First-principles data

Calculations on the reaction Ru(EtCp)(dmpd)* → Ru(CH3C(CH)CHC(CH2)CH3)(EtCp)* + H* on Ru(0001) precovered with 0.6 dmpd per nm² (1.59 nm² cell, dmpd: 2,4-dimethylpentadienyl) with harmonic transition-state theory on optB88-vdW//rev-vdW-DF2 (remark: the same calculation in rev-vdW-DF2 missed its lab check on clean surfaces' barriers; may be too fast, as any rise to the separated fragments isn't counted) yield a log10 of the forward rate constant in s⁻¹ (200 °C) of 6.1, a log10 of the forward rate constant in s⁻¹ (300 °C) of 6.9 and a log10 of the forward rate constant in s⁻¹ (400 °C) of 7.5.
With harmonic transition-state theory on RPBE//rev-vdW-DF2, we obtain for the reaction HCOOH* → COOH* + H* on Rh(111) precovered with 3.0 CH2CHCH2 per nm² (1.01 nm² cell) (remark: the reactant is unbound in this method, so this means little) a log10 of the forward rate constant in s⁻¹ (200 °C) of 8.6, a log10 of the forward rate constant in s⁻¹ (300 °C) of 9.4 and a log10 of the forward rate constant in s⁻¹ (400 °C) of 9.9.
Calculations on the surface reaction CH₃C(O)₂CC(C)O_ads → CH₃C(O)O_ads + CC(C)O_ads over Mo(110) with harmonic transition-state theory on r2SCAN+rVV10//rev-vdW-DF2 (remark: the same calculation in rev-vdW-DF2 missed its lab check on barriers) yield a log10 of the forward rate constant in s⁻¹ (200 °C) of 7.5, a log10 of the forward rate constant in s⁻¹ (300 °C) of 8.6, a log10 of the forward rate constant in s⁻¹ (400 °C) of 9.3 and a log10 of the backward rate constant in s⁻¹ (300 °C, per site at unit coverages) of 6.5.
Calculations on the reaction SiHI2* → SiI2* + H* on Si-terminated tetragonal MoSi2(112) with harmonic transition-state theory on optB88-vdW//rev-vdW-DF2 (remark: the same calculation in rev-vdW-DF2 missed its lab check on barriers) yield a log10 of the forward rate constant in s⁻¹ (200 °C) of 6.6, a log10 of the forward rate constant in s⁻¹ (300 °C) of 7.6 and a log10 of the forward rate constant in s⁻¹ (400 °C) of 8.3.
Calculations on SiH₃SiH₂SiH₂* → SiH₂SiH₂* + SiH₃* on Ni/Si-terminated NiSi(111) with harmonic transition-state theory on r2SCAN+rVV10//rev-vdW-DF2 (remark: the same calculation in rev-vdW-DF2 missed its lab check on barriers) yield a log10 of the forward rate constant in s⁻¹ (200 °C) of 6.6, a log10 of the forward rate constant in s⁻¹ (300 °C) of 7.5, a log10 of the forward rate constant in s⁻¹ (400 °C) of 8.1 and a log10 of the backward rate constant in s⁻¹ (300 °C, per site at unit coverages) of -4.2.
With harmonic transition-state theory on optB88-vdW//rev-vdW-DF2, we obtain for TaNF₄(a) + H(a) → TaNF₃(a) + HF(a) on an ε-TaN(101̄1) slab terminated by N atoms (remark: the same calculation in rev-vdW-DF2 missed its lab check on barriers; a lower path, on which other bonds change too, may exist; a much lower path may exist; a reactant or product has no intact minimum) a log10 of the forward rate constant in s⁻¹ (200 °C, per site at unit coverages) of -13.5, a log10 of the forward rate constant in s⁻¹ (300 °C, per site at unit coverages) of -8.8 and a log10 of the forward rate constant in s⁻¹ (400 °C, per site at unit coverages) of -5.5.
With harmonic transition-state theory on RPBE//rev-vdW-DF2, we obtain for the surface reaction Ir(CH₂CHCH₂)(CO)_ads → Ir(CH₂CHCH₂)_ads + CO_ads over Ir(111) a log10 of the forward rate constant in s⁻¹ (200 °C) of 10.9, a log10 of the forward rate constant in s⁻¹ (300 °C) of 11.2, a log10 of the forward rate constant in s⁻¹ (400 °C) of 11.4 and a log10 of the backward rate constant in s⁻¹ (300 °C, per site at unit coverages) of 7.7.
With harmonic transition-state theory on r2SCAN+rVV10//rev-vdW-DF2, we obtain for the dissociation of Al(N(CH₃)₂)2(acac)* into Al(N(CH₃)₂)(acac)* and N(CH₃)₂* on Al/Co-terminated CoAl(110) (acac: acetylacetonate) (remark: the same calculation in rev-vdW-DF2 missed its lab check on barriers; the program warned about an electronic state; the slab's lower magnetic state isn't used) a log10 of the forward rate constant in s⁻¹ (200 °C) of 2.4, a log10 of the forward rate constant in s⁻¹ (300 °C) of 4.4, a log10 of the forward rate constant in s⁻¹ (400 °C) of 5.8, a log10 of the backward rate constant in s⁻¹ (300 °C, per site at unit coverages) of 1.6 and a log10 of the reaction probability per collision from the gas (300 °C) of 0.0.
Calculations on the reaction SiCl2SiCl3* → SiCl3* + SiCl2* on Si-terminated C54-TiSi2(111) precovered with 8.8 Si per nm² (periodic surface cell of 1.36 square nanometres) with harmonic transition-state theory on RPBE//rev-vdW-DF2 (remark: the barrier may be too high, as the path starts above the reactants' lowest state) yield a log10 of the forward rate constant in s⁻¹ (200 °C) of -0.5, a log10 of the forward rate constant in s⁻¹ (300 °C) of 1.8, a log10 of the forward rate constant in s⁻¹ (400 °C) of 3.5 and a log10 of the backward rate constant in s⁻¹ (300 °C, per site at unit coverages) of 0.8.
Calculations on the reaction CH2OH* → CH2* + OH* on Si-terminated TaSi2(10-12) with harmonic transition-state theory on rev-vdW-DF2 (remark: this method missed its lab check on barriers) yield a log10 of the forward rate constant in s⁻¹ (200 °C) of 5.7, a log10 of the forward rate constant in s⁻¹ (300 °C) of 7.0 and a log10 of the forward rate constant in s⁻¹ (400 °C) of 8.0.
With harmonic transition-state theory on r2SCAN+rVV10//rev-vdW-DF2, we obtain for AlBr₂I(ads) → AlBr₂(ads) + I(ads) on Al-terminated γ-TiAl(110) (remark: the same calculation in rev-vdW-DF2 missed its lab check on barriers; the saddle is mainly another motion than the bond's breaking; the slab's lower magnetic state isn't used) a log10 of the forward rate constant in s⁻¹ (200 °C) of 11.5, a log10 of the forward rate constant in s⁻¹ (300 °C) of 11.6, a log10 of the forward rate constant in s⁻¹ (400 °C) of 11.7, a log10 of the backward rate constant in s⁻¹ (300 °C, per site at unit coverages) of 11.2 and a log10 of the reaction probability per collision from the gas (300 °C) of 0.0.
With harmonic transition-state theory on rev-vdW-DF2, we obtain for the surface reaction MoO₂(NH₃)Br(ads) → MoO₂Br(ads) + NH₃(ads) on Mo/N-terminated β-Mo₂N(001) (remark: this method missed its lab check on barriers) a log10 of the forward rate constant in s⁻¹ (200 °C) of 5.5, a log10 of the forward rate constant in s⁻¹ (300 °C) of 6.7 and a log10 of the forward rate constant in s⁻¹ (400 °C) of 7.6.
Calculations on Al(CH₃CH(CH₂)CH₃)2F* → Al(CH₃CH(CH₂)CH₃)F* + CH₃CH(CH₂)CH₃* on the Al-terminated Al₃Ti(110) surface with harmonic transition-state theory on optB88-vdW//rev-vdW-DF2 (remark: the same calculation in rev-vdW-DF2 missed its lab check on barriers) yield a log10 of the forward rate constant in s⁻¹ (200 °C) of 9.5, a log10 of the forward rate constant in s⁻¹ (300 °C) of 9.9, a log10 of the forward rate constant in s⁻¹ (400 °C) of 10.2, a log10 of the backward rate constant in s⁻¹ (300 °C, per site at unit coverages) of 8.5 and a log10 of the reaction probability per collision from the gas (300 °C) of 0.0.